Computed values

When KZnGaAs2 (Pnma) (wavelength: 850, thickness: 1500, diameter: 30, bias: 3, gap: HSE06, bands: hse06) is calculated with AMSET (on HSE06's bands), the mobility of electrons in the photodiode is 112.9 cm²/(V s) and the mobility of holes in the photodiode is 152.8 cm²/(V s). When AlSbO4 (P2/c, No. 13) (wavelength: 193, thickness: 2000, diameter: 80, bias: 5, gap: HSE06, bands: semilocal) is calculated with AMSET (on r²SCAN's bands), the mobility of electrons in the photodiode is 267.6 cm²/(V s) and the mobility of holes in the photodiode is 9.3 cm²/(V s). We ran AMSET (on HSE06's bands) on MgInAlSnSb4 (I-4, No. 82) (wavelength: 850, thickness: 1000, diameter: 20, bias: 1, gap: HSE06, bands: hse06) and found that its mobility of electrons in the photodiode is 5232.4 cm²/(V s) and its mobility of holes in the photodiode is 323.4 cm²/(V s). When the magnesium zinc telluride MgZnTe2 (I-42d, No. 122) (wavelength: 455, thickness: 2000, diameter: 80, bias: 5, gap: HSE06, bands: semilocal) is calculated with AMSET (on r²SCAN's bands), the mobility of electrons in the photodiode is 329.5 cm²/(V s) and the mobility of holes in the photodiode is 39.3 cm²/(V s). We ran AMSET (on r²SCAN's bands) on the magnesium indium aluminum oxide MgInAlO4 (P2/m, No. 10) (wavelength: 213, thickness: 1000, diameter: 30, bias: 2, gap: HSE06, bands: semilocal) and found that its mobility of electrons in the photodiode is 182.1 cm²/(V s) and its mobility of holes in the photodiode is 12.1 cm²/(V s). We ran AMSET (on r²SCAN's bands) on CuBSe2 (Pna21) (wavelength: 355, thickness: 2000, diameter: 80, bias: 5, gap: HSE06, bands: semilocal) and found that its mobility of electrons in the photodiode is 192.4 cm²/(V s) and its mobility of holes in the photodiode is 356.4 cm²/(V s). We ran AMSET (on r²SCAN's bands) on TiSi39C40 (Cm) (wavelength: 355, thickness: 2000, diameter: 80, bias: 5, gap: HSE06, bands: semilocal) and found that its mobility of electrons in the photodiode is 2205.5 cm²/(V s) and its mobility of holes in the photodiode is 233.2 cm²/(V s). When Y2GaSbO7 (Imma, No. 74) (wavelength: 248, thickness: 2000, diameter: 50, bias: 3, gap: HSE06, bands: semilocal) is calculated with AMSET (on r²SCAN's bands), the mobility of electrons in the photodiode is 62.0 cm²/(V s) and the mobility of holes in the photodiode is 7.8 cm²/(V s).